r2SCAN+rVV10 with HSE06 band edges predicts that RbLaO$_2$(10$\bar{1}$4) (R$\bar{3}$m) covered by YB$_{12}$(100) (Fm$\bar{3}$m) (remark: this method failed a lab check: a barrier's change between two metals on one substrate) has an electron barrier of 1.43 eV and a hole barrier of 3.31 eV.
r2SCAN with HSE06 band edges gives Pt$_2$Si on Si(111), with Ga segregated at the interface (remark: this method failed its lab check) an electron barrier of 0.68 eV and a hole barrier of 0.44 eV.
r2SCAN+rVV10 with HSE06 band edges predicts that Sr$_2$ZnN$_2$(110) (I4/mmm) covered by Pd$_4$S(001) (P$\bar{4}$2$_1$c) (remark: this method failed a lab check: a barrier's change between two metals on one substrate) has an electron barrier of 0.65 eV and a hole barrier of 0.97 eV.
r2SCAN with hybrid band edges predicts that Ge with a Sc$_{0.7}$Zr$_{0.3}$ON$_{0.43}$ overlayer (remark: a learned potential made the glass; this method failed its lab check) has an electron barrier of 1.889 eV and a hole barrier of 1.379 eV.
r2SCAN+rVV10 with HSE06 band edges predicts that Cmcm YGe(010) on I-42d CuBSe2(110) (remark: this method failed a lab check: a barrier's change between two metals on one substrate) has an electron barrier of 1.56 eV and a hole barrier of 0.79 eV.
r2SCAN with HSE06 band edges predicts that RhBi2 on H-terminated diamond(110) (remark: this method failed its lab check) has an electron barrier of 4.90 eV and a hole barrier of 0.39 eV.
r2SCAN with HSE06 band edges predicts that HfIr$_3$ on CdS(0001) (remark: this method failed its lab check) has an electron barrier of -0.57 eV and a hole barrier of 2.73 eV.
r2SCAN with hybrid band edges predicts that Si with a Tm$_{0.7}$Al$_{0.3}$O$_{0.91}$N$_{0.39}$ overlayer (remark: a learned potential made the glass; this method failed its lab check; 4f levels left out) has an electron barrier of 1.471 eV and a hole barrier of 1.612 eV.
r2SCAN with HSE06 band edges predicts that Pd5B2 on ZnO(10-10) (remark: this method failed its lab check) has an electron barrier of 0.00 eV and a hole barrier of 2.50 eV.
r2SCAN with HSE06 band edges predicts that HfSi2 on InP(001) (remark: this method failed a lab check: a barrier's change between two contacts on one III–V crystal; this method failed a lab check: a barrier's change between two nitrides or other such compounds on Si or Ge) has an electron barrier of 0.38 eV and a hole barrier of 0.96 eV.
r2SCAN+rVV10 with HSE06 band edges predicts that Hf(0001) on Li2O(111) (antifluorite structure) has an electron barrier of 4.03 eV.
r2SCAN with HSE06 band edges gives PtGe$_2$ on β-Ga$_2$O$_3$(100) (remark: this method failed its lab check) an electron barrier of 0.70 eV and a hole barrier of 3.49 eV.
r2SCAN with HSE06 band edges gives Gd5Si3 on Si(001), with segregated Be (remark: this method failed its lab check; 4f levels left out) an electron barrier of 0.34 eV and a hole barrier of 0.78 eV.
r2SCAN+rVV10 with HSE06 band edges gives Cu$_2$ZnGeTe$_4$(001) (I$\bar{4}$) covered by Pt(100) (Fm$\bar{3}$m) (remark: this method failed a lab check: a barrier's change between two metals on one substrate) an electron barrier of 0.11 eV and a hole barrier of 0.28 eV.
r2SCAN with HSE06 band edges predicts that Tm on ZnSe(001) (remark: this method failed a lab check: a barrier's change between two contacts on one III–V crystal; this method failed a lab check: a barrier's change between two nitrides or other such compounds on Si or Ge; 4f levels left out) has an electron barrier of 0.29 eV and a hole barrier of 2.00 eV.
r2SCAN with hybrid band edges gives amorphous Nb0.8Zr0.2O2.4 on monolayer WSe2 (remark: a learned potential made the glass; this method failed its lab check) an electron barrier of -0.336 eV and a hole barrier of 3.692 eV.
r2SCAN with HSE06 band edges predicts that ZrOs on diamond(100) (remark: this method failed its lab check) has an electron barrier of 4.50 eV and a hole barrier of 0.80 eV.
r2SCAN with HSE06 band edges predicts that CrB$_2$ on diamond(111) (remark: this method failed its lab check) has an electron barrier of 4.76 eV and a hole barrier of 0.54 eV.
r2SCAN+rVV10 with HSE06 band edges predicts that monolayer GeS/NbC(100) (remark: this method failed a lab check: a barrier's change between two contacts, against spectra) has an electron barrier of 0.513 eV and a hole barrier of 1.886 eV.
r2SCAN+rVV10 with HSE06 band edges gives BaSiN$_2$(010) (Cmce) covered by MoO$_2$(10$\bar{1}$) (P2$_1$/c) (remark: this method failed a lab check: a barrier's change between two metals on one substrate) an electron barrier of 3.72 eV and a hole barrier of 0.42 eV.
r2SCAN with hybrid band edges predicts that InGaP$_2$ with a Ho$_{0.8}$Mg$_{0.2}$O$_{1.4}$ overlayer (remark: a learned potential made the glass; this method failed its lab check; 4f levels left out) has an electron barrier of 1.529 eV and a hole barrier of 2.268 eV.
r2SCAN with HSE06 band edges predicts that Al on AlP(001) (remark: this method failed a lab check: a barrier's change between two contacts on one III–V crystal; this method failed a lab check: a barrier's change between two nitrides or other such compounds on Si or Ge) has an electron barrier of 0.70 eV and a hole barrier of 1.55 eV.
r2SCAN+rVV10 with HSE06 band edges gives monolayer SnO/Ti(10$\bar{1}$0) (remark: the sheet didn't stay whole; this method failed a lab check: a barrier's change between two contacts, against spectra) an electron barrier of 2.017 eV and a hole barrier of 1.971 eV.
r2SCAN+rVV10 with HSE06 band edges predicts that CoF$_2$(100) (P4$_2$/mnm) covered by SiTe$_2$(0001) (P$\bar{3}$m1) (remark: this method failed a lab check: a barrier's change between two metals on one substrate) has an electron barrier of 1.98 eV and a hole barrier of 2.98 eV.